We ran r2SCAN with semicore states on an In atom (bonded to 6 O at 2.09 to 2.38 Å) in amorphous InGaZnO$_4$ cooled from the melt at 3 K/ps (sample 4, generated by quenching, no defect introduced) (remark: such values missed their lab check, which had only other elements; a learned potential made the glass) and found that its quadrupole coupling constant C_Q of ¹¹⁵In is -244 MHz.